Computed values

The band of the Si-O stretch of OH bonded to Si (mixed with the motion of the slab's own bonds; Si-O stretch of O bonded to Mo and Si; the higher in wavenumber of 2 such; 4 modes per cell) at the reacting site after the step O-H* + O-MoOCl3* → (O)2MoOCl2* + HCl (earlier: MoOCl4 binds at O-H and loses Cl as HCl) on amorphous SiO<sub>2</sub> surface with 4.1 OH groups per nm² (cell covering 1.5 square nanometres) was studied in r²SCAN+rVV10 (remark: such values missed their lab check in r2SCAN+rVV10; one small patch, and a learned potential made the glass; the product may have lower forms), where its harmonic wavenumber of the lowest mode in the band equals 961 cm⁻¹, its harmonic frequency ω of the band's highest-frequency mode equals 1019 cm⁻¹, its harmonic IR band position for out-of-plane polarization equals 1009 cm⁻¹ and its harmonic wavenumber for an electric field parallel to the surface equals 998 cm⁻¹.